{"compound": "La4Rh2Au", "space_group": "I-42d", "method": "DFT (r2SCAN)", "bulk modulus B0 [GPa]": 57}
{"compound": "AcBO3", "space_group": "Pnma", "method": "r²SCAN + spin-orbit coupling", "valence-band spin splitting [meV]": 0.00, "VB spin-splitting coefficient α [eV Å]": 0.00, "conduction-band spin splitting [meV]": 0.00, "coefficient α of the linear-in-k spin splitting in the conduction band [eV Å]": 0.00}
{"compound": "Ta6CrRh", "space_group": "I4/mmm", "method": "DFT (r2SCAN)", "main component Vzz of the EFG tensor at Cr [×10²¹ V/m²]": -6.43, "asymmetry parameter η of the Cr EFG tensor": 0.00, "magnitude of CQ(Cr) [MHz]": 23.3, "highest nuclear quadrupole resonance frequency of chromium [MHz]": 11.7, "main component Vzz of the EFG tensor at Rh [×10²¹ V/m²]": 0.88, "asymmetry parameter η of the Rh EFG tensor": 0.00}
{"compound": "MnNpO4(OH)2", "space_group": "P-1", "method": "r²SCAN+U", "formation enthalpy [eV/atom]": -1.92}
{"compound": "ordered CdTe0.8Se0.2", "space_group": "P3m1", "method": "r²SCAN+rVV10 shifted to the HSE06 gap", "computed E_onset − Eg [eV]": 0.21, "direct absorption onset at α = 10 μm⁻¹ [eV]": 2.96, "direct absorption coefficient at 589 nm [per μm]": 3.8, "ideal solar cell efficiency for a 0.5 μm thick absorber with direct absorption only [%]": 27.5}
{"compound": "EuAlH5", "space_group": "P2_12_12_1", "method": "hybrid DFT (HSE06)", "computed direct gap Eg^dir [eV]": 2.30}
{"compound": "CsPO2Cl2", "space_group": "Pnma", "method": "DFT (r2SCAN)", "minimum P–O interatomic distance [Å]": 1.48, "minimum P–Cl interatomic distance [Å]": 2.07, "minimum Cs–O interatomic distance [Å]": 3.10}
{"compound": "In4GaSn", "space_group": "C2/m", "method": "DFT (r2SCAN)", "reflectivity (450 nm) [%]": 82, "reflectivity (550 nm) [%]": 82, "reflectivity (633 nm) [%]": 81, "reflectivity (650 nm) [%]": 81}
{"compound": "Ti2Sn", "space_group": "Cmcm", "method": "DFT (r2SCAN)", "C44 [GPa]": 60.3, "C55 [GPa]": 97.9, "C66 [GPa]": 61.9}
{"compound": "ScInVCl6", "space_group": "P-31c", "method": "r²SCAN+U+rVV10 shifted to the HSE06 gap", "n(0)": 1.89, "high-frequency dielectric constant": 3.56, "refractive index at a wavelength of 589 nm": 1.95, "long-wavelength birefringence": 0.015, "optical birefringence at 589 nm": 0.017, "Abbe coefficient": 16}
{"compound": "ReGaSi", "space_group": "P4/nmm", "method": "DFT (r2SCAN)", "C11 [GPa]": 416, "C12 [GPa]": 130, "C13 [GPa]": 117, "C33 [GPa]": 428, "C44 [GPa]": 191, "C66 [GPa]": 180}
{"compound": "Ni3Ti-type HfPt3", "method": "DFT (r2SCAN)", "unscreened plasma energy of the conduction electrons [eV]": 2.06, "lowest bare plasma energy over all polarisations [eV]": 1.86, "position of the lowest plasmon resonance [eV]": 13.43, "fraction of incident sunlight absorbed by an opaque specimen [%]": 46, "fraction of daylight transmitted by a 10-nm-thick film [%]": 15, "spectral width of the indefinite-permittivity range [eV]": 0.00}